Simulation summary

Formula	Space group	System	Functional	Remark	Result	experiment
NiSi	Pnma	(201) surface, outer planes as cut: Ni/Si/Ni/Ni at depths of 0.0/0.2/0.3/1.1 Å, axes: 5.2 × 3.4 × 5.6 Å	RPBE//rev-vdW-DF2	not checked against measurements	work function φ 4.52 eV	NiSi (Pnma): work function 4.84 eV
In-Ga-Zn oxide (amorphous, 1:1:2 metal atomic ratio)	-	O atom (bonded to 1 In, 1 Ga and 2 Zn; to 1 In, 1 Ga and 1 Zn without the defect; 3.98 Å from the defect) at interstitial H (charge -1; as a hydroxyl; nearest metals Zn at 2.3 Å, Zn at 2.4 Å, In at 2.5 Å, Zn at 2.8 Å and Zn at 3.1 Å)	r2SCAN	not checked against measurements; a learned potential made the glass; metals trap two of the electrons, and in HSE06 such forms are almost never as stable as charge +1; without the cell's charged background, about 0.2 eV higher per unit of positive charge; with the core hole its sign may differ	initial-state O 1s core-level binding energy shift relative to the O average in the defect-free film 0.30 eV; ΔEB(O 1s, initial state) with respect to the same site in the defect-free cell 0.17 eV	-
gas-phase dissociative electron attachment e⁻ + GeH2(tBu) → GeH2⁻ + tBu	-	-	ωB97M-V//ωB97X-D3(BJ)	not checked against measurements	Eth (thermochemical, 0 K) 0.72 eV	-
RhSi	Pnma	interstitial C	PBEsol	not checked against measurements	relative formation energy of C (most stable site = 0) under extreme Rh-rich conditions, at which a native defect forms at no energy cost 1.69 eV; relative formation energy of C (most stable site = 0) under extreme Si-rich conditions, at which a native defect forms at no energy cost 1.00 eV; relative formation energy of C (most stable site = 0) at chemical potentials midway between the two limits 0.18 eV	-
Si(100)-(2×1), with one OH and one H on each dimer, and every OH on the same side of the row	-	C atom (in a molecule with no bond to the surface; bonded to 3 H and C) of intact adsorbed EtOH, coverage 0.85 per nm²	PBEsol ΔSCF on r²SCAN+rVV10 geometries	-	C 1s BE (vs. E_vac of the adsorbate-free surface, one-point calibration to experiment) 289.49 eV	-
gaseous Al(CH3CH(CH2)CH3)3	-	-	PBE0-D3(BJ)	-	r(Al–C) between the central atom and the ligand 1.969 Å; central-atom Al partial charge, IAO scheme 1.08 e; Bader charge of the central Al atom 2.28 e	-
V_O–F complex near the a-HfO2/a-In3GaZn2O8 interface	-	0.0 Å into the amorphous HfO2 from interface 2	r2SCAN	one site in one model; includes a wider rearrangement of the stack; a lower structure may be missing; not checked against measurements	energy of reaction for passivation, atoms referenced to F2 molecules, Fermi energy at midgap of a-In3GaZn2O8 (negative = exothermic) -3.56 eV; reaction energy for passivating the defect with HF and liberating 1/2 H2, Fermi level at the middle of the amorphous In3GaZn2O8 band gap (exothermic negative) -0.75 eV	-
Ni(cyclo[CCHCHCHCH]) adsorbed on Al/Ni-terminated NiAl(110) precovered with 1.8 Ni(Cp) per nm²	-	1.64 nm² cell	RPBE//rev-vdW-DF2	the same calculation in rev-vdW-DF2 missed its lab check on clean surfaces; the clean surface's cell may differ in width	adsorption energy relative to that on the clean surface (positive = destabilized) 0.28 eV	-
PtS2 monolayer on a polar CuInP2S6 monolayer	-	√3×√3 on 1×1 cells, rotated by 30°, the polar layer strained to fit, the polar layer's dipole away from PtS2, which lies on its side without the Cu	rev-vdW-DF2	not checked against measurements	VBM energy with the top-side vacuum level set to zero -6.431 eV; CBM energy referenced to the top-surface vacuum level -5.091 eV	-
isolated Ca⁰–Mo⁰ atom pair	-	lowest electronic state found	scalar-relativistic r²SCAN	-	highest occupied one-electron energy level at an internuclear separation of 0.6 Å -4.89 eV; highest occupied one-electron energy level at an internuclear separation of 0.7 Å -4.82 eV; highest occupied one-electron energy level at an internuclear separation of 0.8 Å -5.75 eV; highest occupied one-electron energy level at an internuclear separation of 0.9 Å -5.20 eV; highest occupied one-electron energy level at an internuclear separation of 1 Å -4.46 eV; highest occupied one-electron energy level at an internuclear separation of 1.1 Å -4.37 eV	-
gas-phase reaction SiBr2(CH3)2 → SiBr(CH2)(CH3) + HBr	-	-	optB88-vdW//PBE0-D3(BJ)	not checked against measurements	ΔHr(T = 298 K) 306.0 kJ mol⁻¹	-
OH-terminated amorphous InGaZnO4 (6.9 OH nm⁻²)	-	C atom (bonded to H, 2 C and Zr; one of 5 alike) of intact adsorbed ZrCp(NMe2)3, coverage 0.86 per nm²	r²SCAN+rVV10	one small patch, and a learned potential made the glass; the surface is metastable, as it has a lower form; at best metastable, as a reacted form is lower	length of the C–H bond 1.08 Å; shortest C–C bond length 1.40 Å; largest bonded C–C distance 1.41 Å; length of the C–Zr bond 2.62 Å; z − z(top heavy atom of the adsorbate-free surface) 2.8 Å	-
the reaction Al(iPr-amd)(CH3)2* → Al(iPr-amd)(CH3)* + CH3* on Al-terminated θ-CuAl2(001)	-	iPr-amd: N,N'-diisopropylacetamidinate	RPBE//rev-vdW-DF2	the barrier may be too low, as DFT didn't follow the whole path; the reactant is unbound in this method, so this means little; the top lies below the separated reactants or products	barrier height from the adsorbed reactant to the transition state -0.06 eV	-
an extra Cu atom in amorphous SiO2 of low density	-	charge +1, mean over cells	RPA on r²SCAN's orbitals	not checked against measurements; the glass is a bond-switching model; from 1 of 2 cells	correction to the r2SCAN barrier for migrating 10 Å from the lowest-energy site 0.06 eV	-
boron nitride	#216	C substituting for B, charge -1, C relaxed off the site, no free-carrier scattering, 1e20 defects/cm³	PBEsol (partly with r²SCAN force constants) + T-matrix and Boltzmann transport	the same calculation in r2SCAN missed its lab check on dopants that give free carriers	lattice thermal conductivity at room temperature with defect scattering from the mass difference only 866 W/(m·K)	-
cation-codoped polar orthorhombic ZrO2 containing Sr (6.25% of cation sites) and Mo (6.25% of cation sites)	-	stress-free, one quasi-random Zr28Sr2Mo2O64 cell, single domain, axis 1 the long one and 3 along the polarization as counted from fluorite	r²SCAN+rVV10	not checked against measurements	elastic constant C44 74 GPa; elastic constant C55 67 GPa; elastic constant C66 103 GPa	-
β-gallium oxide	-	In substituting for Ga, octahedral Ga site, neutral, averaged over directions	HSE06 (partly with r²SCAN force constants) + T-matrix and Boltzmann transport	the same calculation in r2SCAN missed its lab check	kL (300 K, defect conc. 1e17 cm⁻³) 16.2 W/(m·K); lattice thermal conductivity (LTC) with 1 × 10^18 defects/cm^3 at room temperature 16.2 W/(m·K); lattice heat conductivity for 1 × 10¹⁹ defects per cubic centimeter at room temperature 16.1 W/(m·K); lattice thermal conductivity (LTC) with 1 × 10^20 defects/cm^3 at room temperature 15.0 W/(m·K); phonon heat conductivity for 1 × 10²¹ defects per cubic centimeter at room temperature 10.9 W/(m·K)	-
palladium monosilicide	#62	Si vacancy	r2SCAN	this method missed its lab check on diffusion in compounds	migration barrier along the a axis 1.11 eV; diffusion activation energy Q along the a axis, defect formation plus migration, stoichiometric composition at 300 °C 1.92 eV; migration energy along the b axis 0.93 eV; activation energy for diffusion along b (formation + migration), stoichiometric crystal at 300 °C 1.73 eV; Em along c 1.11 eV; activation energy for diffusion along c (formation + migration), stoichiometric crystal at 300 °C 1.92 eV	-
gas-phase reaction BMe2(NEtMe) → BMe2(NHMe) + C2H4	-	-	PBE0-D3(BJ)	not checked against measurements	enthalpy of activation, ΔH‡, at T = 298 K for one step 336.7 kJ mol⁻¹; entropy of activation at 298 K and 1 bar (one step) -2 J/(mol K)	-
Cl2 on clean GaN(10-10)	-	coverage 1.01 per nm², intact	r²SCAN+rVV10	at best metastable, as a reacted form is lower in r2SCAN+rVV10	Bader charge on the adsorbate (net, positive for electron loss) -0.33 e; adsorption-induced vacuum level shift 0.84 eV	-
w-Al0.67Sc0.33N:B with B at 8.33% of cation sites	-	(0001) film at -2% biaxial strain, one quasi-random Al28Sc16B4N48 cell, lowest unconstrained path found for polarization reversal in 48 formula units	r²SCAN+rVV10	not checked against measurements	ferroelectric switching barrier 49.9 meV per formula unit	-
gaseous InMe2Br	-	name: bromodimethylindium	binary-encounter-Bethe (BEB) theory on Hartree-Fock orbitals with an ωB97M-V threshold	not checked against measurements	total ionisation cross section σ_ion for 70 eV electrons 14.0 Å²; total ionisation cross section σ_ion for 100 eV electrons 13.4 Å²; total ionisation cross section σ_ion for 200 eV electrons 10.6 Å²; total ionisation cross section σ_ion for 500 eV electrons 6.25 Å²; total ionisation cross section σ_ion for 1000 eV electrons 3.81 Å²	-
m-zirconia	-	Ge substituting for Zr, with the pure elements as reservoirs	HSE06	a hybrid suits this metal reservoir poorly; not checked against measurements	ΔHf (EF = E_VBM + Eg/2) 7.03 eV; stable charge state q at midgap EF 0.00 e; ΔEf(q = +2) with the Fermi energy at the VBM 4.98 eV; ΔEf(q = 0) with the Fermi energy at the VBM 7.03 eV; ΔEf(q = -2) with the Fermi energy at the VBM 14.57 eV	-
Ti(NH3)Cl3(a) → Ti(NH2)Cl3(a) + H(a) on TiN(100)-N/Ti	-	-	RPBE//rev-vdW-DF2	this method puts whole depositions too far uphill	reaction energy E_rxn, non-interacting separate adsorbates -0.56 eV	-
freestanding HfO2 membrane with (100) faces and 8 cation layers, derived from the tetragonal P42/nmc polymorph	-	indexed on a 3.6 × 3.6 × 5.2 Å cell, with 2 × (O replaced by 2 F) on each face per 37 Å² cell	LDA on r²SCAN+rVV10 geometries	not checked against measurements; it may have no barrier to the lower form; only metastable	γ_surf (mean of both faces, relative to the crystal and free HF and H2O at 0 K) -0.34 J m-2; excess energy over the bulk monoclinic (P21/c) polymorph and free HF and H2O molecules at 0 K 15.5 meV per cation; absolute difference in E_vac between the top and bottom surfaces 0.00 eV	-
OH-terminated amorphous SiO2 (4.1 OH nm⁻²)	-	Si atom (in a molecule with no bond to the surface; bonded to 2 H and 2 N) of intact adsorbed SiH2(NEt2)2, coverage 0.69 per nm²	r²SCAN ΔSCF on r²SCAN+rVV10 geometries	not checked against measurements; one small patch, and a learned potential made the glass; the surface is metastable, as it has a lower form	core-level Si 2p3/2 binding-energy shift (relative to Si bonded to 2 H and 2 N in gaseous SiH2(NEt2)2) 0.19 eV; initial-state part of the Si 2p3/2 shift (relative to Si bonded to 2 H and 2 N in gaseous SiH2(NEt2)2) 0.97 eV; final-state (screening) part of the Si 2p3/2 shift (relative to Si bonded to 2 H and 2 N in gaseous SiH2(NEt2)2) -0.78 eV	-
pyrite-type nickel diarsenide	-	r2SCAN structure	PBEsol	-	resistivity–mean free path product, constant-λ approximation 27.8 ×10⁻¹⁶ Ω m²	-
cubic gallium arsenide	-	Sb substituting for Ga	DD-RSH-CAM	-	nearest-neighbour Sb–As distance, charge state +2 2.58 Å; off-center distance of the Sb dopant, charge state +2 0.05 Å; nearest-neighbour Sb–As distance, charge state +1 2.62 Å; off-center distance of the Sb dopant, charge state +1 0.10 Å; nearest-neighbour Sb–As distance, charge state 0 2.63 Å; off-center distance of the Sb dopant, charge state 0 0.76 Å	-
the aqueous equilibrium [Fe(NH3)(H2O)5]³⁺ + NH3 ⇌ [Fe(NH3)2(H2O)4]³⁺ + H2O	-	-	r²SCAN-D4/SMD//B3LYP-D4 with no outer waters	the same calculation in ωB97M-V/SMD missed its lab check; the method's mean absolute error on like measurements is 8.8 log units	base-10 logarithm of the binding constant K at 25 °C 5.8	-
the reactant complex of the gas-phase reaction HfCp2Cl2 + B(OH)(OSiH3)2 → Hf(OB(OSiH3)2)CpCl2 + CpH	-	singlet; second reactant: a molecular model of boron's hydroxyl; surface modeled: silica	ωB97M-V//ωB97X-D3(BJ)	not checked against measurements	relative enthalpy at 298 K (vs. separated reactants) -32.7 kJ mol⁻¹	-
oxygen vacancy in amorphous In–Ga–Zn–O (In:Ga:Zn = 10:1:1)	-	mean over 3 sites with 2 In + 1 Zn around the O site	HSE06	a learned potential made the glass; not checked against measurements	minimum single-hop barrier for vacancy migration, q = +2 0.53 eV	-
alpha-alumina	#167	Fe substituting for Al, charge +1, spin 1, about C1 symmetry, nucleus: Fe with 6 O at 1.84 to 1.92 Å, part of the defect and with the most spin	r²SCAN on HSE06 geometries	transition-metal guests' couplings missed their lab check; the orbital term is left out, and may be large	isotropic component of the ⁵⁷Fe A tensor -12.4 MHz; b(⁵⁷Fe) in A∥ = a + 2b 11.2 MHz	-